First-principles data

Crystal; Space group; Case; Theory; Remark; Result
Nb6MnAl; Pm-3; Cr substituting for Mn, 1 in 4; HSE06; -; substitution energy -0.4 eV
monoclinic Ni4TiZrHfAs2P2; Pm, No. 6; -; r²SCAN; -; "As–neighbour distance averaged over the 4 closest atoms 2.431 Å; P–neighbour distance averaged over the 4 closest atoms 2.298 Å"
monoclinic Ga8Al4As2BiSb9; Pm, No. 6; short dopant–dopant distance; HSE06; doubtful: it includes the strain energy of another functional's geometry; pair interaction energy (negative = attractive) 0.010 eV
monoclinic AuRb4I2Cl; P2/m, No. 10; -; r2SCAN+D3(BJ)-ATM; -; "calculated widest band gap in the vicinity of the Fermi level 3.737 eV; calculated occupied-unoccupied gap 3.737 eV"
monoclinic BeRbI3; C2/m, No. 12; neutral Xe interstitial defect, 30-atom simulation cell, with respect to the elemental phases; PBEsol; -; energy of formation 1.0 eV
Pt3Fe2V; -; (110) film, t_film ≈ 8 Å, surface ∥ parent {110}_tet, Os replacing the outermost Fe; BEEF-vdW; -; magnetization M 0.7 μ_B/atom
trigonal Ag3Rh2Mg4(10-10) surface; P-3m1, No. 164; slab thickness = 11.5 Å; mBEEF; doubtful: it includes the strain energy of another functional's geometry; surface formation energy 1.4 J m⁻²
rhombohedral Cd4MgS2Te3(11-20) surface; R3m, No. 160; slab thickness = 6.6 Å; HSE06; -; ionization energy 6.0 eV
tetragonal CuPdPtFe; I-4m2, No. 119; neutral Cu-on-Fe antisite defect, 32-atom simulation cell, with respect to the elemental phases; r2SCAN+rVV10; -; energy of formation 0.4 eV
tetragonal Ir3Mn; I4/mmm, No. 139; Fe incorporated on the Mn sublattice, 1 out of 8; OFR2; doubtful: it includes the strain energy of another functional's geometry; substitution energy 0.6 eV
tetragonal Al2GaP2Sb(100) surface; I-4m2, No. 119; slab thickness = 4.0 Å; PBEsol; -; surface formation energy 0.6 J m⁻²
Zr2TiPd2Ni2As4; Pm; -; r²SCAN; -; calculated band-gap energy 0.0 eV
monoclinic RhCoMgCa2; C2/c, No. 15; -; HISS; -; "density of states N(E) averaged over approximately EF ± 0.4 eV 0.376 states/eV per atom; electron spin polarization in an energy window around EF -1.89 %; maximum site-projected spin moment 2.005 Bohr magnetons"
IrY2Ge; -; (010) film, thickness ≈ 8 Å, indices referred to the ordered cell, Rh substituted for the outermost Ir; PBEsol; -; "mean nearest-neighbour (NN) spacing 2.662 Å; out-of-plane distance between the outermost atoms 6.335 Å; distance from a substituted site to the nearest host atom in the film 2.468 Å"
monoclinic GaIn4As3Sb2(010) surface; Cm, No. 8; slab thickness = 8.7 Å; SOGGA; -; ionization energy 4.7 eV
cubic Rh12Ce4Si; Im-3m, No. 229; -; PBEsol; -; density of states N(E) averaged over approximately EF ± 0.4 eV 0.949 states/eV per atom